Computed values

Task: estimate the PBE0-D3(BJ)//ωB97X-D3(BJ) result for the gas-phase dissociative electron attachment e⁻ + BMe2(SiMe3) → BMe2⁻ + SiMe3 (remark: not checked against measurements).
Answer: thermochemical threshold energy at 0 K 3.59 eV

Q: What does PBE0-D3(BJ)//ωB97X-D3(BJ) give for gas-phase electron-impact dissociative ionization of SeH(hmds) to SeH⁺ + hmds, with 2 electrons outgoing (hmds: bis(trimethylsilyl)amido) (remark: not checked against measurements)?
A: The thermochemical threshold energy at 0 K is 12.29 eV.

Q: What does PBE0-D3(BJ)//ωB97X-D3(BJ) give for the gas-phase dissociative electron attachment e⁻ + Mo(CO)5(SMe2) → Mo(CO)4(SMe2)⁻ + CO (remark: not checked against measurements)?
A: The thermochemical threshold energy at 0 K is 0.34 eV.

Q: What does B2GP-PLYP-D3(BJ)//ωB97X-D3(BJ) give for the gas-phase ion-pair formation e⁻ + TeCl(NMe2) → TeCl⁻ + NMe2⁺ (rearranged) + e⁻ (remark: not checked against measurements)?
A: The thermochemical threshold energy at 0 K is 5.47 eV.

Task: estimate the B2GP-PLYP-D3(BJ)//ωB97X-D3(BJ) result for the gas-phase dissociative ionization e⁻ + MnCp(CO)(OH2) → Mn(CO)(OH2) + Cp⁺ + 2 e⁻ (remark: not checked against measurements; a ground state's spin is unsure; spin-contaminated).
Answer: thermochemical threshold energy at 0 K 11.75 eV

Q: What does ωB97M-V//ωB97X-D3(BJ) give for the gas-phase dissociative ionization e⁻ + InCl2(NMe2) → InCl2 + NMe2⁺ (rearranged) + 2 e⁻ (remark: not checked against measurements)?
A: The thermochemical threshold energy at 0 K is 8.13 eV.

Task: estimate the r2SCAN-D4//ωB97X-D3(BJ) result for the gas-phase dissociative ionization e⁻ + LaCp2Br → LaCpBr⁺ + Cp + 2 e⁻ (remark: not checked against measurements).
Answer: thermochemical threshold energy at 0 K 9.39 eV

Task: estimate the r2SCAN-D4//ωB97X-D3(BJ) result for the gas-phase dissociative electron attachment e⁻ + Pd(OH)(dmap) → Pd(dmap)⁻ (rearranged) + OH (dmap: 1-dimethylamino-2-propoxo) (remark: not checked against measurements).
Answer: thermochemical threshold energy at 0 K 2.35 eV

Task: estimate the B2GP-PLYP-D3(BJ)//ωB97X-D3(BJ) result for the gas-phase ion-pair formation e⁻ + LaH(tBu)2 → LaH(tBu)⁺ (rearranged) + tBu⁻ + e⁻ (remark: not checked against measurements).
Answer: thermochemical threshold energy at 0 K 7.44 eV

Task: estimate the PBE0-D3(BJ)//ωB97X-D3(BJ) result for the gas-phase dissociative electron attachment e⁻ + SiCl3(hfac) → SiCl2(hfac) + Cl⁻ (hfac: hexafluoroacetylacetonato) (remark: not checked against measurements).
Answer: thermochemical threshold energy at 0 K -1.21 eV

Task: estimate the r2SCAN-D4//ωB97X-D3(BJ) result for the gas-phase dissociative ionization e⁻ + PMe2(SiMe3) → PMe2 + SiMe3⁺ + 2 e⁻ (remark: not checked against measurements).
Answer: thermochemical threshold energy at 0 K 9.11 eV

Q: What does r2SCAN-D4//ωB97X-D3(BJ) give for the gas-phase ion-pair formation e⁻ + Pt(C2Me2)(CO)2 → Pt(C2Me2)(CO)⁻ + CO⁺ + e⁻ (C2Me2: 2-butyne) (remark: not checked against measurements)?
A: The thermochemical threshold energy at 0 K is 14.54 eV.

Q: What does PBE0-D3(BJ)//ωB97X-D3(BJ) give for gas-phase dissociative attachment (e + Cr(CO)5(PH3) → CO + Cr(CO)4(PH3)⁻) (remark: not checked against measurements)?
A: The thermochemical threshold energy at 0 K is 0.14 eV.

Q: What does PBE0-D3(BJ)//ωB97X-D3(BJ) give for the gas-phase ion-pair formation e⁻ + CoCp(CO)(NMe3) → CoCp(CO)⁻ + NMe3⁺ + e⁻ (remark: not checked against measurements; a ground state's spin is unsure)?
A: The thermochemical threshold energy at 0 K is 7.35 eV.

Q: What does ωB97M-V//ωB97X-D3(BJ) give for the dissociative attachment Pt(NH2)(CH3COCHCOCH3) + e⁻ → Pt(NH2) + CH3COCHCOCH3⁻ in the gas phase (acac: acetylacetonato) (remark: not checked against measurements)?
A: The thermochemical threshold energy at 0 K is 0.79 eV.

Q: What does r2SCAN-D4//ωB97X-D3(BJ) give for the gas-phase ion-pair formation e⁻ + Pd(OH)(hfac) → Pd(OH)⁺ + hfac⁻ + e⁻ (hfac: hexafluoroacetylacetonato) (remark: not checked against measurements)?
A: The thermochemical threshold energy at 0 K is 8.11 eV.